First-principles data

With r2SCAN+U, we obtain for Mg3MnNi3O8 [R-3m] a calculated E_gap of 2.33 eV.
Calculations on As4Mg3Mn3O16 [P21/c] with HSE06 yield a calculated E_gap of 3.64 eV.
With r2SCAN, we obtain for Ni4Pd3V [I4/mmm] a calculated E_gap of 0.00 eV.
With HSE06, we obtain for AgCr3O8 [C2/m] a calculated E_gap of 2.39 eV.
With HSE06, we obtain for ClF4LiPu [C2/m] a calculated E_gap of 2.85 eV.
With HSE06, we obtain for Cu3Pt3S8 [R-3m] a calculated E_gap of 0.00 eV.
Calculations on Al2Cr [Pnma] with HSE06 yield a calculated E_gap of 0.00 eV.
With HSE06, we obtain for NaPtI4 [C2/m] a calculated E_gap of 0.65 eV.
Calculations on F6Li2NaTl [R3] with HSE06 yield a calculated E_gap of 5.10 eV.
Calculations on C9H10Br3NO [P-1] with HSE06 yield a calculated E_gap of 4.58 eV.
Calculations on Pt3Ti5 [P-4m2] with r2SCAN yield a calculated E_gap of 0.00 eV.
Calculations on Al2Mn3O12Si3 garnet with r2SCAN+U yield a calculated E_gap of 4.39 eV.
With HSE06, we obtain for KNa2FeO3 [Pnma] a calculated E_gap of 4.11 eV.
With r2SCAN, we obtain for As4PdRh3Sr2 [P-4m2] a calculated E_gap of 0.00 eV.
Calculations on Am6O12Y [R-3] with HSE06 yield a calculated E_gap of 0.00 eV.
With r2SCAN, we obtain for RhY2 [Pnma] a calculated E_gap of 0.00 eV.
Calculations on Rb2CdNp3S8 [Cm] with HSE06 yield a calculated E_gap of 2.34 eV.
With r2SCAN, we obtain for Cr4Se8Sn [R-3m] a calculated E_gap of 0.00 eV.
With r2SCAN+rVV10, we obtain for C13H8N4S4 [C2/c] a calculated E_gap of 2.49 eV.
Calculations on CsSrBr2Cl [P4/mbm] with HSE06 yield a calculated E_gap of 5.88 eV.
Calculations on MgZn10Zr [Pmmm] with r2SCAN yield a calculated E_gap of 0.00 eV.
With r2SCAN, we obtain for BiLi3S3 [R-3] a calculated E_gap of 2.80 eV.
With HSE06, we obtain for Eu4NiRe2O12 [R3m] a calculated E_gap of 0.28 eV.
With HSE06, we obtain for C17H16O4S2 [C2/c] a calculated E_gap of 3.62 eV.
Calculations on CaHKO4Si [P21] with HSE06 yield a calculated E_gap of 6.12 eV.
With HSE06, we obtain for Ba2Fe3O8Y [P4/mmm] a calculated E_gap of 2.46 eV.
Calculations on Hf3Na4PuS8 [R-3m] with HSE06 yield a calculated E_gap of 0.00 eV.
Calculations on Ca2GaMoO6 [P21/c] with HSE06 yield a calculated E_gap of 1.71 eV.
Calculations on SnP4O12 [C2/c] with HSE06 yield a calculated E_gap of 4.99 eV.
With HSE06, we obtain for C17H16Br2N2 [P21] a calculated E_gap of 4.31 eV.
Calculations on KCe(SO4)2·H2O [P21/c] with HSE06 yield a calculated E_gap of 4.79 eV.
Calculations on AuS2Ti [P63/mmc] with r2SCAN yield a calculated E_gap of 0.15 eV.